Simulation summary

According to HSE06, Ni_Al in orthorhombic aluminum(III) oxide (Al2O3) (space group Pbcn) (1 in 16) has a substitution energy of 5.4 eV.

According to HSE06, monoclinic SnGe3Si3 (space group Cm) has a calculated widest gap near the Fermi level of 0.344 eV and a calculated gap between filled and empty levels of 0.344 eV.

At the r²SCAN level, tetragonal NiCuBaP4 (space group I-4m2) shows a density of states within about 0.4 eV of the Fermi level of 0.233 states/eV per atom and an energy of mixing from BaNi2P4 and BaCu2P4 in the I4/mmm structure of -17.11 meV/atom.

At the HSE06 level, the (010) surface of MgCN2 (space group Pnma) (6.5 Å film) shows an electron affinity of 1.5 eV.

According to r²SCAN, Pt_Sc (q = 0) in orthorhombic NiPdPtSc (space group Pmmm) (32-atom cell) has a mean outward shift of the defect site's first shell of neighbours of -0.027 Å and a largest shift of a host atom of 0.077 Å.

At the r²SCAN level, the (100) face of tetragonal HoSF (space group P4/nmm) (5.6 Å film) (remark: doubtful: the cell isn't fully relaxed) shows an electron affinity of 4.9 eV.

According to optB88-vdW, monoclinic Al5NiCo (space group Cm) has a density of states within about 0.4 eV of the Fermi level of 0.485 states/eV per atom, a spin polarisation near the Fermi level of -8.58 % and a largest spin moment on one atom of 0.476 μB.

At the MACE-MPA-0 (machine-learned potential) level, B_Si in X1-lanthanum monosilicate (1 in 4) shows a substitution energy of 2.6 eV.

At the WC level, V_Si (q = 0) in orthorhombic Al3RhSc2YSi2 (space group Amm2) (36-atom cell) shows a density of states within about 0.4 eV of the Fermi level of 0.397 states/eV per atom.

According to BLYP, the (001) face of monoclinic TiHfS4 (space group P2_1) (12.2 Å film) has an ionization potential of 5.0 eV.

At the r²SCAN level, V_Sb (q = 0) (site 2 of 3) in tetragonal AuPd3La2Sb4 (space group P-4m2) (30-atom cell, from the pure elements) (remark: doubtful: the cell's symmetry or starting geometry may have kept it from a lower structure) shows a defect formation energy of 1.0 eV.

According to PET-MAD-S 1.6 (machine-learned potential), orthorhombic CdRb2FCl3 (space group Immm) (remark: without LO-TO splitting) has a top optical phonon of 388 cm⁻¹.